Relaxed structures from a DFT study of a neutral S atom on Si's site in clean Si(001)-2×1, strained by −1.5% in its plane

They can include metastable forms and reference structures, such as a clean host or a free molecule. Learned potentials proposed many of the starting structures, and made any amorphous part.

A slab (H32SSi223), relaxed in r2SCAN+rVV10 with the first 64 atoms held:
256
Lattice="15.1441 0 0 0 15.1441 0 0 0 32.5" pbc="T T F"
H 1.122 1.893 6
H 2.664 1.893 6
H 4.908 1.893 6
H 6.45 1.893 6
H 8.694 1.893 6
H 10.236 1.893 6
H 12.48 1.893 6
H 14.022 1.893 6
H 1.122 5.679 6
H 2.664 5.679 6
H 4.908 5.679 6
H 6.45 5.679 6
H 8.694 5.679 6
H 10.236 5.679 6
H 12.48 5.679 6
H 14.022 5.679 6
H 1.122 9.465 6
H 2.664 9.465 6
H 4.908 9.465 6
H 6.45 9.465 6
H 8.694 9.465 6
H 10.236 9.465 6
H 12.48 9.465 6
H 14.022 9.465 6
H 1.122 13.251 6
H 2.664 13.251 6
H 4.908 13.251 6
H 6.45 13.251 6
H 8.694 13.251 6
H 10.236 13.251 6
H 12.48 13.251 6
H 14.022 13.251 6
Si 0 1.893 6.98
Si 3.786 1.893 6.98
Si 7.572 1.893 6.98
Si 11.358 1.893 6.98
Si 0 5.679 6.98
Si 3.786 5.679 6.98
Si 7.572 5.679 6.98
Si 11.358 5.679 6.98
Si 0 9.465 6.98
Si 3.786 9.465 6.98
Si 7.572 9.465 6.98
Si 11.358 9.465 6.98
Si 0 13.251 6.98
Si 3.786 13.251 6.98
Si 7.572 13.251 6.98
Si 11.358 13.251 6.98
Si 0 0 8.354
Si 3.786 0 8.354
Si 7.572 0 8.354
Si 11.358 0 8.354
Si 0 3.786 8.354
Si 3.786 3.786 8.354
Si 7.572 3.786 8.354
Si 11.358 3.786 8.354
Si 0 7.572 8.354
Si 3.786 7.572 8.354
Si 7.572 7.572 8.354
Si 11.358 7.572 8.354
Si 0 11.358 8.354
Si 3.786 11.358 8.354
Si 7.572 11.358 8.354
Si 11.358 11.358 8.354
Si 1.893 -0.001 9.722
Si 5.679 -0.001 9.73
Si 9.465 -0.001 9.722
Si 1.893 3.786 9.722
Si 5.679 3.786 9.73
Si 9.465 3.786 9.722
Si 13.251 3.786 9.73
Si 1.893 7.573 9.722
Si 5.679 7.572 9.73
Si 9.465 7.572 9.722
Si 13.251 7.573 9.73
Si 1.893 11.359 9.722
Si 5.679 11.359 9.73
Si 9.465 11.359 9.722
Si 13.251 11.36 9.73
Si 13.251 15.143 9.73
Si 1.893 1.892 11.092
Si 5.679 1.892 11.106
Si 9.466 1.892 11.092
Si 13.251 1.891 11.106
Si 1.892 5.679 11.092
Si 5.679 5.679 11.106
Si 9.466 5.679 11.092
Si 13.251 5.679 11.106
Si 1.892 9.466 11.092
Si 5.679 9.466 11.106
Si 9.465 9.466 11.092
Si 13.251 9.467 11.106
Si 1.894 13.251 11.093
Si 5.679 13.251 11.108
Si 9.464 13.251 11.093
Si 13.251 13.251 11.11
Si 0.008 1.891 12.473
Si 3.778 1.891 12.472
Si 7.581 1.89 12.472
Si 11.351 1.89 12.472
Si 0.008 5.679 12.473
Si 3.777 5.679 12.472
Si 7.581 5.679 12.472
Si 11.35 5.679 12.473
Si 0.007 9.468 12.472
Si 3.777 9.468 12.472
Si 7.58 9.467 12.472
Si 11.35 9.467 12.473
Si 11.347 13.25 12.476
Si 0.011 13.252 12.476
Si 3.778 13.251 12.476
Si 7.58 13.251 12.476
Si 11.343 -0.001 13.85
Si 0.015 3.784 13.845
Si 3.774 3.785 13.844
Si 7.591 3.784 13.844
Si 11.35 3.783 13.844
Si 0.008 7.575 13.844
Si 3.767 7.574 13.844
Si 7.584 7.573 13.844
Si 11.343 7.574 13.845
Si 0.015 11.359 13.85
Si 0.016 0.001 13.851
Si 3.77 0 13.85
Si 7.585 0 13.85
Si 3.773 11.358 13.85
Si 7.588 11.358 13.85
Si 11.342 11.357 13.851
Si 5.677 -0.001 15.197
Si 1.895 3.783 15.245
Si 5.684 3.781 15.188
Si 9.472 3.78 15.245
Si 13.255 3.782 15.194
Si 1.887 7.578 15.245
Si 5.674 7.577 15.188
Si 9.463 7.575 15.245
Si 13.248 7.576 15.194
Si 5.682 11.359 15.197
Si 13.25 11.363 15.195
Si 13.252 15.14 15.195
Si 1.895 0.003 15.258
Si 1.895 11.361 15.252
Si 9.463 11.355 15.258
Si 9.463 15.141 15.253
Si 5.679 5.679 16.541
Si 1.899 1.9 16.644
Si 5.682 1.894 16.56
Si 9.474 1.892 16.637
Si 13.259 1.887 16.555
Si 1.88 5.68 16.621
Si 9.478 5.678 16.621
Si 13.251 5.679 16.551
Si 1.884 9.466 16.637
Si 5.676 9.464 16.56
Si 9.459 9.458 16.644
Si 13.243 9.471 16.556
Si 9.468 13.25 16.641
Si 1.89 13.253 16.641
Si 5.679 13.251 16.562
Si 13.251 13.251 16.564
Si 3.82 5.68 17.941
Si 7.538 5.678 17.941
Si 3.838 1.894 17.984
Si 7.536 1.88 17.97
Si 11.409 1.88 17.969
Si 15.109 1.891 17.975
Si 11.402 5.679 17.967
Si 15.1 5.679 17.967
Si 3.822 9.478 17.969
Si 7.52 9.464 17.984
Si 11.394 9.467 17.975
Si 15.093 9.478 17.969
Si 7.533 13.247 17.972
Si 3.825 13.255 17.972
Si 11.4 13.251 17.98
Si 15.103 13.251 17.98
Si 3.818 3.813 19.341
Si 7.539 3.8 19.323
Si 11.431 3.778 19.326
Si 15.07 3.787 19.346
Si 7.54 7.545 19.342
Si 3.819 7.559 19.323
Si 11.432 7.57 19.346
Si 15.071 7.58 19.325
Si 3.817 11.365 19.35
Si 7.541 15.137 19.349
Si 3.86 0 19.356
Si 15.105 0.001 19.354
Si 7.499 11.358 19.356
Si 11.398 11.357 19.353
Si 15.063 11.361 19.361
Si 11.44 15.141 19.361
Si 1.873 3.775 20.608
Si 9.484 3.763 20.578
Si 1.874 7.595 20.578
Si 9.485 7.583 20.608
Si 1.87 11.371 20.619
Si 9.446 11.36 20.616
Si 1.913 15.142 20.616
Si 9.488 15.131 20.619
Si 5.708 0.011 20.827
Si 5.686 3.76 20.778
Si 13.238 3.791 20.842
Si 5.672 7.598 20.778
Si 13.264 7.567 20.842
Si 5.65 11.347 20.826
Si 13.221 11.355 20.85
Si 13.282 0.003 20.85
Si 9.477 1.889 21.942
Si 1.846 5.698 21.894
Si 9.513 5.66 21.895
Si 1.882 9.469 21.942
Si 1.9 1.89 21.961
Si 9.459 9.468 21.961
Si 9.465 13.244 21.977
Si 1.893 13.258 21.977
S 5.679 5.679 22.178
Si 5.697 1.911 22.266
Si 13.255 1.905 22.26
Si 13.251 5.679 22.263
Si 5.662 9.447 22.266
Si 13.248 9.453 22.26
Si 5.679 13.251 22.261
Si 13.251 13.251 22.258
Si 3.692 1.796 23.494
Si 11.241 1.816 23.493
Si 0.119 2.002 23.512
Si 7.705 1.987 23.491
Si 7.807 5.468 23.486
Si 0.12 5.567 23.504
Si 11.239 5.791 23.505
Si 3.554 5.888 23.483
Si 3.654 9.371 23.491
Si 11.24 9.356 23.512
Si 0.118 9.542 23.494
Si 7.667 9.561 23.494
Si 0.099 13.136 23.522
Si 7.671 13.115 23.523
Si 3.687 13.386 23.523
Si 11.259 13.367 23.522
Si 2.834 3.807 24.229
Si 8.525 7.551 24.23
Si 10.349 3.808 24.303
Si 1.012 7.55 24.3
Si 2.794 11.382 24.252
Si 10.369 11.363 24.259
Si 0.989 15.139 24.259
Si 8.566 15.119 24.251
Si 3.206 0.029 25.008
Si 10.771 0.025 24.981
Si 0.633 3.788 24.995
Si 10.726 7.57 24.995
Si 0.588 11.333 24.981
Si 8.153 11.329 25.008
Si 8.108 3.73 25.059
Si 3.252 7.626 25.056

A slab (H32SSi223), relaxed in r2SCAN+rVV10 with the first 64 atoms held:
256
Lattice="15.1441 0 0 0 15.1441 0 0 0 32.5" pbc="T T F"
H 1.122 1.893 6
H 2.664 1.893 6
H 4.908 1.893 6
H 6.45 1.893 6
H 8.694 1.893 6
H 10.236 1.893 6
H 12.48 1.893 6
H 14.022 1.893 6
H 1.122 5.679 6
H 2.664 5.679 6
H 4.908 5.679 6
H 6.45 5.679 6
H 8.694 5.679 6
H 10.236 5.679 6
H 12.48 5.679 6
H 14.022 5.679 6
H 1.122 9.465 6
H 2.664 9.465 6
H 4.908 9.465 6
H 6.45 9.465 6
H 8.694 9.465 6
H 10.236 9.465 6
H 12.48 9.465 6
H 14.022 9.465 6
H 1.122 13.251 6
H 2.664 13.251 6
H 4.908 13.251 6
H 6.45 13.251 6
H 8.694 13.251 6
H 10.236 13.251 6
H 12.48 13.251 6
H 14.022 13.251 6
Si 0 1.893 6.98
Si 3.786 1.893 6.98
Si 7.572 1.893 6.98
Si 11.358 1.893 6.98
Si 0 5.679 6.98
Si 3.786 5.679 6.98
Si 7.572 5.679 6.98
Si 11.358 5.679 6.98
Si 0 9.465 6.98
Si 3.786 9.465 6.98
Si 7.572 9.465 6.98
Si 11.358 9.465 6.98
Si 0 13.251 6.98
Si 3.786 13.251 6.98
Si 7.572 13.251 6.98
Si 11.358 13.251 6.98
Si 0 0 8.354
Si 3.786 0 8.354
Si 7.572 0 8.354
Si 11.358 0 8.354
Si 0 3.786 8.354
Si 3.786 3.786 8.354
Si 7.572 3.786 8.354
Si 11.358 3.786 8.354
Si 0 7.572 8.354
Si 3.786 7.572 8.354
Si 7.572 7.572 8.354
Si 11.358 7.572 8.354
Si 0 11.358 8.354
Si 3.786 11.358 8.354
Si 7.572 11.358 8.354
Si 11.358 11.358 8.354
Si 1.893 -0.001 9.722
Si 5.679 -0.001 9.73
Si 9.465 0 9.722
Si 1.893 3.786 9.722
Si 5.679 3.786 9.73
Si 9.465 3.786 9.722
Si 13.251 3.786 9.73
Si 1.893 7.572 9.722
Si 5.679 7.573 9.73
Si 9.465 7.572 9.722
Si 13.251 7.573 9.73
Si 1.893 11.359 9.722
Si 5.679 11.359 9.73
Si 9.465 11.358 9.722
Si 13.251 11.36 9.73
Si 13.251 15.143 9.73
Si 1.893 1.892 11.092
Si 5.68 1.892 11.106
Si 9.466 1.892 11.091
Si 13.251 1.891 11.106
Si 1.892 5.679 11.092
Si 5.679 5.679 11.106
Si 9.466 5.679 11.091
Si 13.251 5.679 11.106
Si 1.892 9.466 11.091
Si 5.679 9.466 11.106
Si 9.466 9.466 11.092
Si 13.251 9.467 11.106
Si 1.893 13.251 11.094
Si 5.68 13.251 11.109
Si 9.465 13.251 11.092
Si 13.25 13.251 11.111
Si 0.008 1.89 12.472
Si 3.778 1.891 12.471
Si 7.582 1.891 12.472
Si 11.35 1.891 12.472
Si 0.008 5.679 12.473
Si 3.777 5.679 12.472
Si 7.581 5.679 12.472
Si 11.349 5.679 12.474
Si 0.007 9.468 12.472
Si 3.777 9.468 12.471
Si 7.581 9.467 12.472
Si 11.35 9.467 12.473
Si 0.009 13.251 12.475
Si 3.778 13.252 12.476
Si 7.582 13.25 12.475
Si 11.345 13.251 12.477
Si 3.772 0.002 13.85
Si 7.587 0 13.849
Si 0.014 3.783 13.845
Si 3.774 3.785 13.844
Si 7.592 3.784 13.844
Si 11.349 3.784 13.845
Si 0.007 7.575 13.844
Si 3.766 7.574 13.843
Si 7.584 7.573 13.845
Si 11.343 7.574 13.846
Si 3.773 11.358 13.85
Si 0.015 0 13.851
Si 11.342 0.001 13.85
Si 0.013 11.359 13.85
Si 7.59 11.357 13.85
Si 11.342 11.357 13.852
Si 5.68 -0.001 15.195
Si 1.895 3.782 15.244
Si 5.685 3.781 15.187
Si 9.472 3.782 15.247
Si 13.254 3.783 15.194
Si 1.886 7.577 15.244
Si 5.674 7.576 15.186
Si 9.463 7.575 15.247
Si 13.247 7.576 15.194
Si 5.683 11.359 15.195
Si 13.249 11.362 15.196
Si 13.25 15.14 15.194
Si 1.895 0.002 15.255
Si 9.463 0 15.256
Si 1.894 11.362 15.251
Si 9.465 11.354 15.26
Si 5.677 5.679 16.54
Si 1.897 1.897 16.641
Si 5.688 1.894 16.559
Si 9.472 1.896 16.643
Si 13.256 1.887 16.555
Si 1.879 5.679 16.62
Si 9.478 5.679 16.625
Si 13.251 5.679 16.552
Si 1.88 9.467 16.634
Si 5.675 9.464 16.558
Si 9.459 9.457 16.649
Si 13.238 9.47 16.558
Si 1.895 13.253 16.641
Si 5.682 13.251 16.558
Si 9.472 13.25 16.641
Si 13.253 13.252 16.564
Si 3.817 5.677 17.94
Si 7.535 5.678 17.942
Si 3.84 1.885 17.973
Si 7.535 1.888 17.98
Si 11.409 1.883 17.973
Si 15.105 1.893 17.972
Si 11.403 5.68 17.97
Si 15.1 5.68 17.968
Si 3.819 9.479 17.964
Si 7.517 9.462 17.985
Si 11.391 9.461 17.984
Si 15.09 9.48 17.968
Si 7.536 13.248 17.967
Si 3.832 13.252 17.972
Si 11.403 13.251 17.982
Si 15.107 13.256 17.978
Si 3.812 3.799 19.327
Si 7.529 3.809 19.337
Si 11.428 3.782 19.332
Si 15.066 3.787 19.343
Si 7.529 7.543 19.345
Si 3.806 7.563 19.313
Si 15.065 7.582 19.326
Si 7.499 11.36 19.35
Si 7.545 15.135 19.349
Si 15.108 0.005 19.353
Si 11.426 7.564 19.358
Si 3.825 11.362 19.35
Si 11.404 11.357 19.356
Si 15.071 11.366 19.356
Si 3.87 15.142 19.353
Si 11.443 15.142 19.363
Si 1.922 0.002 20.607
Si 1.872 3.773 20.597
Si 9.48 3.776 20.586
Si 1.868 7.603 20.576
Si 9.472 7.567 20.617
Si 1.877 11.368 20.616
Si 9.445 11.36 20.608
Si 9.491 15.135 20.619
Si 5.718 0.01 20.829
Si 5.661 3.768 20.783
Si 13.24 3.797 20.846
Si 5.651 7.589 20.772
Si 5.659 11.339 20.829
Si 13.234 11.358 20.845
Si 13.285 0.01 20.851
Si 13.264 7.565 20.851
Si 9.486 1.896 21.938
Si 1.832 5.696 21.875
Si 9.541 5.659 21.929
Si 9.467 9.465 21.948
Si 1.912 1.891 21.959
Si 1.883 9.473 21.95
Si 9.47 13.242 21.978
Si 1.903 13.261 21.966
S 5.623 5.687 22.133
Si 5.713 1.91 22.273
Si 13.256 1.911 22.263
Si 13.269 5.678 22.282
Si 5.672 9.436 22.269
Si 13.278 9.462 22.257
Si 5.684 13.244 22.261
Si 13.26 13.255 22.256
Si 3.58 5.859 23.421
Si 3.709 1.768 23.501
Si 11.232 1.862 23.486
Si 0.126 2.005 23.51
Si 7.726 1.976 23.501
Si 0.147 5.595 23.502
Si 11.258 5.788 23.528
Si 3.665 9.353 23.494
Si 11.263 9.387 23.486
Si 0.141 9.526 23.509
Si 7.69 9.509 23.497
Si 0.111 13.139 23.517
Si 7.674 13.09 23.532
Si 3.689 13.368 23.519
Si 11.271 13.386 23.53
Si 7.924 5.394 23.627
Si 2.855 3.787 24.195
Si 2.796 11.362 24.248
Si 8.586 15.096 24.239
Si 8.594 7.519 24.29
Si 10.368 11.382 24.252
Si 1.003 15.142 24.251
Si 0.975 7.552 24.435
Si 10.417 3.826 24.487
Si 3.216 0.007 25.012
Si 10.787 0.053 24.969
Si 0.662 3.801 24.967
Si 3.291 7.579 25.026
Si 10.802 7.61 24.979
Si 0.592 11.339 24.976
Si 8.155 11.296 25.005
Si 8.127 3.654 25.169

A slab (H32SSi223), relaxed in r2SCAN+rVV10 with the first 64 atoms held:
256
Lattice="15.1441 0 0 0 15.1441 0 0 0 32.5" pbc="T T F"
H 1.122 1.893 6
H 2.664 1.893 6
H 4.908 1.893 6
H 6.45 1.893 6
H 8.694 1.893 6
H 10.236 1.893 6
H 12.48 1.893 6
H 14.022 1.893 6
H 1.122 5.679 6
H 2.664 5.679 6
H 4.908 5.679 6
H 6.45 5.679 6
H 8.694 5.679 6
H 10.236 5.679 6
H 12.48 5.679 6
H 14.022 5.679 6
H 1.122 9.465 6
H 2.664 9.465 6
H 4.908 9.465 6
H 6.45 9.465 6
H 8.694 9.465 6
H 10.236 9.465 6
H 12.48 9.465 6
H 14.022 9.465 6
H 1.122 13.251 6
H 2.664 13.251 6
H 4.908 13.251 6
H 6.45 13.251 6
H 8.694 13.251 6
H 10.236 13.251 6
H 12.48 13.251 6
H 14.022 13.251 6
Si 0 1.893 6.98
Si 3.786 1.893 6.98
Si 7.572 1.893 6.98
Si 11.358 1.893 6.98
Si 0 5.679 6.98
Si 3.786 5.679 6.98
Si 7.572 5.679 6.98
Si 11.358 5.679 6.98
Si 0 9.465 6.98
Si 3.786 9.465 6.98
Si 7.572 9.465 6.98
Si 11.358 9.465 6.98
Si 0 13.251 6.98
Si 3.786 13.251 6.98
Si 7.572 13.251 6.98
Si 11.358 13.251 6.98
Si 0 0 8.354
Si 3.786 0 8.354
Si 7.572 0 8.354
Si 11.358 0 8.354
Si 0 3.786 8.354
Si 3.786 3.786 8.354
Si 7.572 3.786 8.354
Si 11.358 3.786 8.354
Si 0 7.572 8.354
Si 3.786 7.572 8.354
Si 7.572 7.572 8.354
Si 11.358 7.572 8.354
Si 0 11.358 8.354
Si 3.786 11.358 8.354
Si 7.572 11.358 8.354
Si 11.358 11.358 8.354
Si 1.893 0 9.722
Si 5.679 -0.001 9.73
Si 9.465 0 9.722
Si 1.893 3.786 9.722
Si 5.679 3.785 9.73
Si 9.465 3.786 9.722
Si 13.251 3.786 9.73
Si 1.893 7.572 9.722
Si 5.679 7.573 9.73
Si 9.465 7.573 9.722
Si 13.251 7.572 9.73
Si 1.893 11.359 9.722
Si 5.679 11.359 9.73
Si 9.465 11.359 9.722
Si 13.251 11.36 9.73
Si 13.251 15.142 9.73
Si 1.892 1.892 11.092
Si 5.679 1.892 11.107
Si 9.465 1.892 11.092
Si 13.251 1.892 11.106
Si 1.892 5.679 11.091
Si 5.679 5.679 11.106
Si 9.466 5.679 11.091
Si 13.251 5.679 11.106
Si 1.893 9.466 11.092
Si 5.679 9.466 11.106
Si 9.466 9.466 11.092
Si 13.252 9.467 11.105
Si 1.894 13.251 11.092
Si 5.679 13.251 11.108
Si 9.465 13.251 11.092
Si 13.251 13.251 11.111
Si 0.007 1.89 12.472
Si 3.777 1.891 12.472
Si 7.581 1.891 12.473
Si 11.35 1.891 12.473
Si 0.008 5.679 12.473
Si 3.777 5.679 12.472
Si 7.581 5.679 12.472
Si 11.35 5.679 12.473
Si 0.008 9.467 12.473
Si 3.777 9.468 12.473
Si 7.581 9.467 12.472
Si 11.351 9.468 12.472
Si 0.012 13.25 12.476
Si 3.777 13.251 12.475
Si 7.581 13.251 12.475
Si 11.347 13.252 12.476
Si 0.008 3.783 13.844
Si 3.767 3.785 13.844
Si 7.585 3.784 13.844
Si 11.344 3.785 13.845
Si 0.014 7.573 13.845
Si 3.774 7.574 13.844
Si 7.591 7.573 13.844
Si 11.35 7.575 13.844
Si 7.585 11.358 13.85
Si 0.015 -0.001 13.85
Si 3.773 0 13.85
Si 7.589 0 13.85
Si 11.343 0.001 13.851
Si 0.016 11.357 13.851
Si 3.769 11.359 13.85
Si 11.343 11.359 13.85
Si 1.887 3.781 15.245
Si 5.675 3.781 15.187
Si 9.463 3.783 15.246
Si 13.248 3.783 15.194
Si 1.895 7.575 15.246
Si 5.683 7.577 15.187
Si 9.472 7.577 15.245
Si 13.254 7.575 15.194
Si 5.677 11.361 15.196
Si 13.252 11.363 15.194
Si 5.681 15.142 15.196
Si 13.251 15.139 15.194
Si 9.464 0.003 15.257
Si 1.894 11.355 15.258
Si 9.463 11.36 15.253
Si 1.896 15.142 15.254
Si 5.679 5.679 16.541
Si 1.885 1.894 16.639
Si 5.676 1.894 16.557
Si 9.461 1.899 16.645
Si 13.244 1.887 16.553
Si 1.879 5.678 16.622
Si 9.479 5.68 16.622
Si 13.251 5.679 16.553
Si 1.898 9.459 16.645
Si 5.682 9.465 16.557
Si 9.473 9.465 16.638
Si 13.259 9.471 16.553
Si 1.888 13.25 16.641
Si 5.679 13.251 16.562
Si 9.47 13.252 16.641
Si 13.251 13.251 16.566
Si 3.82 5.678 17.941
Si 7.539 5.68 17.941
Si 3.825 1.882 17.97
Si 7.519 1.891 17.98
Si 11.396 1.89 17.974
Si 15.093 1.879 17.968
Si 11.402 5.677 17.969
Si 15.1 5.681 17.969
Si 3.839 9.467 17.98
Si 7.533 9.476 17.969
Si 11.41 9.479 17.968
Si 15.106 9.468 17.975
Si 3.823 13.248 17.97
Si 7.535 13.254 17.971
Si 11.399 13.251 17.982
Si 15.103 13.251 17.982
Si 3.821 3.801 19.326
Si 7.545 3.809 19.338
Si 11.434 3.784 19.346
Si 15.071 3.778 19.324
Si 3.813 7.548 19.338
Si 7.538 7.557 19.325
Si 11.432 7.581 19.324
Si 15.069 7.574 19.347
Si 7.543 11.363 19.348
Si 3.815 15.139 19.348
Si 7.499 -0.001 19.354
Si 11.398 0.002 19.355
Si 3.858 11.359 19.354
Si 11.439 11.36 19.363
Si 15.104 11.356 19.355
Si 15.063 15.142 19.363
Si 9.446 -0.001 20.615
Si 1.873 3.759 20.578
Si 9.486 3.766 20.609
Si 1.872 7.591 20.61
Si 9.485 7.599 20.577
Si 1.912 11.36 20.615
Si 9.488 11.368 20.62
Si 1.87 15.134 20.62
Si 5.649 0.009 20.822
Si 5.68 3.757 20.781
Si 13.265 3.789 20.842
Si 5.68 7.601 20.78
Si 13.237 7.569 20.842
Si 5.708 11.349 20.822
Si 13.221 0.005 20.853
Si 13.28 11.353 20.853
Si 1.879 1.891 21.949
Si 1.851 5.662 21.882
Si 9.507 5.696 21.88
Si 9.479 9.467 21.949
Si 9.455 1.885 21.971
Si 1.902 9.474 21.969
Si 1.895 13.245 21.973
Si 9.463 13.257 21.972
S 5.68 5.68 22.174
Si 5.661 1.907 22.267
Si 13.245 1.906 22.266
Si 13.251 5.679 22.257
Si 5.696 9.451 22.267
Si 13.256 9.452 22.266
Si 5.679 13.251 22.253
Si 13.251 13.251 22.259
Si 0.115 1.806 23.504
Si 7.66 1.775 23.5
Si 3.656 1.999 23.489
Si 11.238 2.01 23.521
Si 3.555 5.489 23.475
Si 11.232 5.576 23.492
Si 0.125 5.782 23.494
Si 7.799 5.865 23.469
Si 0.12 9.35 23.52
Si 7.701 9.358 23.489
Si 3.696 9.58 23.498
Si 11.242 9.553 23.505
Si 3.688 13.125 23.514
Si 11.255 13.147 23.516
Si 0.102 13.356 23.517
Si 7.67 13.375 23.514
Si 8.507 3.786 24.23
Si 2.849 7.569 24.233
Si 10.363 0.004 24.259
Si 1.011 3.801 24.294
Si 10.345 7.558 24.291
Si 0.995 11.355 24.259
Si 8.549 11.37 24.252
Si 2.809 15.131 24.252
Si 0.601 0.011 24.977
Si 8.147 0.009 25.01
Si 3.255 3.749 25.046
Si 10.711 3.805 24.989
Si 0.644 7.555 24.989
Si 8.1 7.604 25.042
Si 3.211 11.346 25.009
Si 10.757 11.349 24.978
